Formula & Symmetry & Functional & Bulk modulus [GPa] \\
\hline
SrPd2Al & P63/mmc & PBEsol & 60 \\